First-principles data

Q: What does PBEsol give for GaAl₂InPAs₃ (Pm, #6) ((001) plane strained biaxially by +0.5%)?
A: The longest distance from P to its first shell of neighbours is 2.548 Å and the strain normal to the (001) plane is -0.285 %.

Task: estimate the PBEsol result for Zn₃PBi (Pmm2, #25) ((001) plane strained biaxially by +1.6%).
Answer: longest distance from P to its first shell of neighbours 2.500 Å and strain normal to the (001) plane -2.133 %

Task: estimate the PBE result for In₂Sr₄PN (Amm2, #38) (uniaxial strain ε = -2% along [100]).
Answer: longest distance from P to its first shell of neighbours 3.042 Å and mean transverse strain 0.692 %

Task: estimate the PBEsol result for GaInPSb (Pmm2, #25) ((001) plane strained biaxially by +1%).
Answer: longest distance from P to its first shell of neighbours 2.578 Å and strain normal to the (001) plane -0.992 %

Task: estimate the PBEsol result for Mo₄WTaP₆ (Pmm2, #25) ((010) plane strained biaxially by -1.6%).
Answer: longest distance from P to its first shell of neighbours 2.478 Å and strain normal to the (010) plane 1.069 %

Task: estimate the PBE result for In₅P₂As₂Sb (Imm2, #44) ((001) plane strained biaxially by +1.5%).
Answer: longest distance from P to its first shell of neighbours 2.641 Å and strain normal to the (001) plane -1.599 %

Q: What does PBE give for ordered InP₀.₇₅Sb₀.₂₅ (Amm2, #38) (uniaxial strain ε = +2.4% along [010])?
A: The longest distance from P to its first shell of neighbours is 2.685 Å and the mean transverse strain is -0.646 %.

Q: What does PBE give for Al₂GaIn₂P₅ (Cm, #8) ((010) plane strained biaxially by -2%)?
A: The longest distance from P to its first shell of neighbours is 2.544 Å and the strain normal to the (010) plane is 1.334 %.

Task: estimate the PBEsol result for Ga4P2SbAs (Cm) (-1.2% biaxial strain in the (001) plane).
Answer: longest distance from P to its first shell of neighbours 2.414 Å and strain normal to the (001) plane 0.871 %

Task: estimate the PBE result for Mo₃VP₄ (Pmm2, #25).
Answer: longest distance from P to its first shell of neighbours 2.481 Å

Task: estimate the PBE result for ordered NbAs₀.₂₅P₀.₇₅ (Cm, #8) ((100) plane strained biaxially by +1.6%).
Answer: longest distance from P to its first shell of neighbours 2.605 Å and strain normal to the (100) plane -1.418 %

Task: estimate the PBE result for InGaPAs (Pmm2) (-1% biaxial strain in the (100) plane).
Answer: longest distance from P to its first shell of neighbours 2.556 Å and strain normal to the (100) plane 0.625 %

Q: What does LDA give for Al₃P₂As (Imm2, #44) ((001) plane strained biaxially by +2.4%)?
A: The longest distance from P to its first shell of neighbours is 2.386 Å and the strain normal to the (001) plane is -2.570 %.

Q: What does PBEsol give for ordered GaP₀.₇₅As₀.₂₅ (Amm2, #38) (uniaxial strain ε = +2.25% along [100])?
A: The longest distance from P to its first shell of neighbours is 2.396 Å and the mean transverse strain is -0.519 %.

Task: estimate the PBEsol result for Ga2NP (Cm) (+2% uniaxial strain along [100]).
Answer: longest distance from P to its first shell of neighbours 2.446 Å and mean transverse strain -0.474 %

Q: What does PBE give for LiFeP2O7 (P21) (-2% uniaxial strain along [001]) (remark: not the ground state)?
A: The longest distance from P to its first shell of neighbours is 1.622 Å and the mean transverse strain is 0.751 %.

Q: What does PBE give for GaB₅P₆ (Cm, #8) ((001) plane strained biaxially by +1.5%)?
A: The longest distance from P to its first shell of neighbours is 2.261 Å and the strain normal to the (001) plane is -0.241 %.

Task: estimate the PBEsol result for ordered In₀.₂₅Al₀.₇₅P (Pm, #6) (P = 0.5 GPa).
Answer: longest distance from P to its first shell of neighbours 2.529 Å and change in volume -0.605 %

Q: What does PBE give for Ga6P5As (Pmm2) (+1.6% biaxial strain in the (100) plane)?
A: The longest distance from P to its first shell of neighbours is 2.423 Å and the strain normal to the (100) plane is -0.723 %.

Q: What does PBEsol give for Al₂GaPAs₂ (Cm, #8) ((001) plane strained biaxially by -0.75%)?
A: The longest distance from P to its first shell of neighbours is 2.378 Å and the strain normal to the (001) plane is 0.603 %.

Task: estimate the PBEsol result for AlGaIn₄P₆ (Cm, #8) (uniaxial strain ε = -3% along [100]).
Answer: longest distance from P to its first shell of neighbours 2.527 Å and mean transverse strain 1.050 %

Q: What does PBE give for Al₃Ga₂P₂As₃ (Cm, #8) ((001) plane strained biaxially by +2.4%)?
A: The longest distance from P to its first shell of neighbours is 2.434 Å and the strain normal to the (001) plane is -2.036 %.

Task: estimate the PBEsol result for In₄PAs₂Sb (Pm, #6) ((001) plane strained biaxially by +1.5%).
Answer: longest distance from P to its first shell of neighbours 2.640 Å and strain normal to the (001) plane -0.904 %

Q: What does PBEsol give for ordered NiP₀.₅As₀.₅ (Amm2, #38)?
A: The longest distance from P to its first shell of neighbours is 2.371 Å.

Task: estimate the PBE result for Al₅PAs₃Sb (Imm2, #44) ((001) plane strained biaxially by +1.2%).
Answer: longest distance from P to its first shell of neighbours 2.445 Å and strain normal to the (001) plane -1.167 %

Q: What does PBEsol give for NbTaAsP (Pmm2, #25) (uniaxial strain ε = +0.8% along [010])?
A: The longest distance from P to its first shell of neighbours is 2.552 Å and the mean transverse strain is -0.288 %.

Task: estimate the PBEsol result for Ga3AlP4 (Amm2) (at 6 GPa).
Answer: longest distance from P to its first shell of neighbours 2.314 Å and change in volume -5.960 %

Task: estimate the PBEsol result for Al4PAs2Sb (Pmm2) (+3% biaxial strain in the (001) plane).
Answer: longest distance from P to its first shell of neighbours 2.444 Å and strain normal to the (001) plane -3.228 %

Task: estimate the PBEsol result for TiNa₄P₂O₉ (Cmme, #67) (uniaxial strain ε = -1% along [001]).
Answer: longest distance from P to its first shell of neighbours 1.577 Å and mean transverse strain 0.236 %

Q: What does PBEsol give for Pb₂P₂S₇ (C2, #5) (uniaxial strain ε = +0.5% along [001])?
A: The longest distance from P to its first shell of neighbours is 2.153 Å and the mean transverse strain is -0.239 %.

Q: What does PBE give for GaAl2N2P (P21) (+2% uniaxial strain along [100])?
A: The longest distance from P to its first shell of neighbours is 2.371 Å and the mean transverse strain is -0.517 %.

Task: estimate the PBEsol result for ordered Ta₀.₅Nb₀.₅P (Pmm2, #25) ((001) plane strained biaxially by -3%).
Answer: longest distance from P to its first shell of neighbours 2.500 Å and strain normal to the (001) plane 3.125 %